Simulation summary

Formula & System & Theory & Remark & Energy of the highest filled state with respect to the polar Pca2_1 phase's, with the anions as the alignment reference [eV] & CBM position referenced to the CBM of the polar Pca21 phase, using anion alignment [eV] \\
\hline
vacancy-containing Hf$_{0.75}$Zr$_{0.25}$O$_{2}$, antipolar o-phase (Pbca), 4.69% of O lattice sites unoccupied without compensation & zero stress, one Hf$_{24}$Zr$_{8}$O$_{61}$ special quasirandom structure (SQS) & HSE06 on r²SCAN+rVV10 geometries & not checked against measurements & -0.01 & 0.10 \\
Ba:ZrO$_{2}$ in the antipolar Pbca phase, 9.38 cation% Ba, with compensating V_O on 4.69% of O sites & zero stress, one Zr$_{29}$Ba$_{3}$O$_{61}$ special quasirandom structure (SQS) & HSE06 on r²SCAN+rVV10 geometries & not checked against measurements; the polar phase is strongly distorted & 0.10 & -0.08 \\
non-polar orthorhombic (Pbcn) HfO2 with Ce on 12.5% of the cation sites, with the dopants filling adjacent cation planes in turn, normal to the polar phase's c axis & Hf$_{28}$Ce$_{4}$O$_{64}$ supercell, zero stress & HSE06 on r²SCAN+rVV10 geometries & not checked against measurements & -0.30 & -0.10 \\
scandium and tantalum co-doped Hf$_{0.5}$Zr$_{0.5}$O$_{2}$, antipolar orthorhombic phase (Pbca), at 12.5% and 12.5% of cation sites, respectively & zero stress, one Hf$_{12}$Zr$_{12}$Sc$_{4}$Ta$_{4}$O$_{64}$ special quasirandom structure (SQS) & HSE06 on r²SCAN+rVV10 geometries & not checked against measurements & -0.09 & -0.14 \\
monoclinic (P21/c) ZrO$_{2}$ with Sc on 12.5% of cation sites and F on 6.25% of anion sites & zero stress, one Zr$_{28}$Sc$_{4}$O$_{60}$F$_{4}$ special quasirandom structure (SQS) & HSE06 on r²SCAN+rVV10 geometries & not checked against measurements & -0.01 & -0.22 \\
t-HfO$_{2}$ (space group P42/nmc) co-doped with 6.25% Y and 3.12% Ti on cation sites plus 1.56% compensating V_O per O site & zero stress, one Hf$_{29}$Y$_{2}$TiO$_{63}$ special quasirandom structure (SQS) & HSE06 on r²SCAN+rVV10 geometries & not checked against measurements & -0.12 & 0.93 \\
t-phase HfO$_{2}$ (P42/nmc) with 6.25% Ca (cation-site basis) and 3.12% compensating O vacancies (O-site basis) & zero stress, one Hf$_{30}$Ca$_{2}$O$_{62}$ special quasirandom structure (SQS) & HSE06 on r²SCAN+rVV10 geometries & not checked against measurements; the tetragonal cell is distorted, and is tetragonal only on average & 0.01 & 0.72 \\
monoclinic ZrO$_{2}$ of space group P21/c doped with La (12.5% of cation sites) and Si (6.25% of cation sites), compensated by vacancies on 3.12% of O sites & zero stress, one Zr$_{26}$La$_{4}$Si$_{2}$O$_{62}$ special quasirandom structure (SQS) & HSE06 on r²SCAN+rVV10 geometries & not checked against measurements; the polar phase is strongly distorted & -0.04 & -0.12 \\
nonpolar orthorhombic Pbcn polymorph of HfO$_{2}$ at an C cation fraction of 3.12% & zero stress, one Hf$_{31}$CO$_{64}$ special quasirandom structure (SQS) & HSE06 on r²SCAN+rVV10 geometries & not checked against measurements & -0.21 & 0.26 \\
monoclinic HfO$_{2}$ of space group P21/c doped with Al (6.25% of cation sites) and Sc (6.25% of cation sites), compensated by vacancies on 3.12% of O sites & zero stress, one Hf$_{28}$Al$_{2}$Sc$_{2}$O$_{62}$ special quasirandom structure (SQS) & HSE06 on r²SCAN+rVV10 geometries & not checked against measurements & 0.00 & -0.44 \\
Sc:Hf$_{0.5}$Zr$_{0.5}$O$_{2}$ in the antipolar Pbca phase, 12.5 cation% Sc, with compensating V_O on 3.12% of O sites & zero stress, one Hf$_{14}$Zr$_{14}$Sc$_{4}$O$_{62}$ special quasirandom structure (SQS) & HSE06 on r²SCAN+rVV10 geometries & not checked against measurements & -0.09 & -0.08 \\
tetragonal (P42/nmc) HfO2 with Be on 6.25% of the cation sites and compensating vacancies on 3.12% of the O sites & stress-free, one quasi-random Hf30Be2O62 cell & HSE06 on r²SCAN+rVV10 geometries & not checked against measurements; the tetragonal cell is distorted, and is tetragonal only on average & 0.07 & 0.07 \\
P21/c monoclinic phase of Hf$_{0.25}$Zr$_{0.75}$O$_{2}$ with Ce dopants occupying 3.12% of cation sites & zero stress, one Zr$_{24}$Hf$_{7}$CeO$_{64}$ special quasirandom structure (SQS) & HSE06 on r²SCAN+rVV10 geometries & not checked against measurements & 0.00 & 0.06 \\
monoclinic (P21/c) Hf0.5Zr0.5O2 with Bi on 18.8% of the cation sites and compensating vacancies on 4.69% of the O sites & stress-free, one quasi-random Hf13Zr13Bi6O61 cell & HSE06 on r²SCAN+rVV10 geometries & not checked against measurements & 0.10 & -0.33 \\
t-HfO$_{2}$ (space group P42/nmc) with 6.25% Y on cation sites, 1.56% compensating V_O and 1.56% uncompensated V_O, each per O site & zero stress, one Hf$_{30}$Y$_{2}$O$_{62}$ special quasirandom structure (SQS) & HSE06 on r²SCAN+rVV10 geometries & not checked against measurements; the tetragonal cell is distorted, and is tetragonal only on average & 0.46 & 0.50 \\
tetragonal (P42/nmc) Hf0.5Zr0.5O2 with Ga on 3.12% of the cation sites, Sc on 3.12% of the cation sites and compensating vacancies on 1.56% of the O sites & stress-free, one quasi-random Hf15Zr15GaScO63 cell & HSE06 on r²SCAN+rVV10 geometries & not checked against measurements & -0.09 & 0.60 \\
Hf$_{0.5}$Zr$_{0.5}$O$_{2}$:La,Ta (6.25 and 6.25 cat%, respectively) in the monoclinic P21/c phase & zero stress, one Hf$_{14}$Zr$_{14}$La$_{2}$Ta$_{2}$O$_{64}$ special quasirandom structure (SQS) & HSE06 on r²SCAN+rVV10 geometries & not checked against measurements & 0.00 & -0.13 \\
12.5 cat% Ce-doped t-ZrO$_{2}$ (P42/nmc) with dopants filling, one after another, neighboring cation layers normal to the polar-phase a axis & Zr$_{28}$Ce$_{4}$O$_{64}$ supercell, zero stress & HSE06 on r²SCAN+rVV10 geometries & not checked against measurements & -0.09 & 0.16 \\
monoclinic HfO$_{2}$ of space group P21/c doped with Y (12.5% of cation sites) and Si (6.25% of cation sites), compensated by vacancies on 3.12% of O sites & zero stress, one Hf$_{26}$Y$_{4}$Si$_{2}$O$_{62}$ special quasirandom structure (SQS) & HSE06 on r²SCAN+rVV10 geometries & not checked against measurements; the polar phase is strongly distorted & 0.05 & -0.13 \\
antipolar orthorhombic (Pbca) HfO2 with La on 6.25% of the cation sites and Ta on 6.25% of the cation sites & stress-free, one quasi-random Hf28La2Ta2O64 cell & HSE06 on r²SCAN+rVV10 geometries & not checked against measurements & -0.02 & -0.10 \\
t-HfO$_{2}$ (space group P42/nmc) co-doped with 12.5% La and 6.25% Ce on cation sites plus 3.12% compensating V_O per O site & zero stress, one Hf$_{26}$La$_{4}$Ce$_{2}$O$_{62}$ special quasirandom structure (SQS) & HSE06 on r²SCAN+rVV10 geometries & not checked against measurements; the polar phase is strongly distorted; the tetragonal cell is distorted, and is tetragonal only on average & -0.06 & -0.21 \\
P21/c Hf$_{0.5}$Zr$_{0.5}$O$_{2}$ with 3.12% of the cations replaced by Be, charge-balanced by O vacancies at 1.56% site concentration & zero stress, one Zr$_{16}$Hf$_{15}$BeO$_{63}$ special quasirandom structure (SQS) & HSE06 on r²SCAN+rVV10 geometries & not checked against measurements & 0.02 & -0.15 \\
monoclinic (P21/c) Hf0.5Zr0.5O2 with Gd on 12.5% of the cation sites and compensating vacancies on 3.12% of the O sites & stress-free, one quasi-random Hf14Zr14Gd4O62 cell & HSE06 on r²SCAN+rVV10 geometries & not checked against measurements; 4f levels left out & -0.02 & -0.10 \\
12.5 cat% Ge-doped t-ZrO$_{2}$ (P42/nmc) with dopants filling, one after another, neighboring cation layers normal to the polar-phase a axis & Zr$_{28}$Ge$_{4}$O$_{64}$ supercell, zero stress & HSE06 on r²SCAN+rVV10 geometries & not checked against measurements & -0.08 & 0.37 \\
monoclinic Hf$_{0.5}$Zr$_{0.5}$O$_{2}$ of space group P21/c doped with Gd (12.5% of cation sites) and Ti (6.25% of cation sites), compensated by vacancies on 3.12% of O sites & zero stress, one Hf$_{13}$Zr$_{13}$Gd$_{4}$Ti$_{2}$O$_{62}$ special quasirandom structure (SQS) & HSE06 on r²SCAN+rVV10 geometries & not checked against measurements; the polar phase is strongly distorted; 4f levels left out & 0.00 & 0.00 \\
HfO$_{2}$:Al,Ta (12.5 and 12.5 cat%, respectively) in the monoclinic P21/c phase & zero stress, one Hf$_{24}$Al$_{4}$Ta$_{4}$O$_{64}$ special quasirandom structure (SQS) & HSE06 on r²SCAN+rVV10 geometries & not checked against measurements & 0.03 & -0.27 \\
antipolar o-Hf$_{0.5}$Zr$_{0.5}$O$_{2}$ (Pbca) containing 3.12% Gd and 3.12% Sc on a cation basis plus compensating V_O on 1.56% of the O sublattice & zero stress, one Hf$_{15}$Zr$_{15}$GdScO$_{63}$ special quasirandom structure (SQS) & HSE06 on r²SCAN+rVV10 geometries & not checked against measurements; 4f levels left out & -0.09 & 0.13 \\
t-phase Hf$_{0.5}$Zr$_{0.5}$O$_{2}$ (P42/nmc) with 6.25% Al (cation-site basis) and 1.56% compensating O vacancies (O-site basis) & zero stress, one Hf$_{15}$Zr$_{15}$Al$_{2}$O$_{63}$ special quasirandom structure (SQS) & HSE06 on r²SCAN+rVV10 geometries & not checked against measurements & -0.14 & 0.43 \\
t-ZrO$_{2}$ (space group P42/nmc) co-doped with 6.25% La and 6.25% Ga on cation sites plus 3.12% compensating V_O per O site & zero stress, one Zr$_{28}$La$_{2}$Ga$_{2}$O$_{62}$ special quasirandom structure (SQS) & HSE06 on r²SCAN+rVV10 geometries & not checked against measurements; the polar phase is strongly distorted & -0.16 & 0.28 \\
non-polar orthorhombic HfO$_{2}$ (space group Pbcn) doped with 6.25 cat.% Mn and charge-balanced by oxygen vacancies on 3.12% of oxygen sites & zero stress, one Hf$_{30}$Mn$_{2}$O$_{62}$ special quasirandom structure (SQS) & HSE06 on r²SCAN+rVV10 geometries & not checked against measurements & 0.15 & -0.03 \\
Ti-doped tetragonal ZrO$_{2}$ (P42/nmc) with 18.8% of the cation sites substituted & zero stress, one Zr$_{26}$Ti$_{6}$O$_{64}$ special quasirandom structure (SQS) & HSE06 on r²SCAN+rVV10 geometries & not checked against measurements; the tetragonal cell is distorted, and is tetragonal only on average & -0.08 & 0.16 \\
(In,Ta)-codoped ZrO$_{2}$ in the non-polar Pbcn phase, with In on 6.25% and Ta on 6.25% of cation sites & zero stress, one Zr$_{28}$In$_{2}$Ta$_{2}$O$_{64}$ special quasirandom structure (SQS) & HSE06 on r²SCAN+rVV10 geometries & not checked against measurements & -0.29 & 0.20 \\